First-principles data

r2SCAN+rVV10 gives neutral interstitial oxygen in Ir3 W1 in Pm-3m (32-atom supercell) a DOS within ~0.4 eV of E_F of 0.669 states/eV per atom.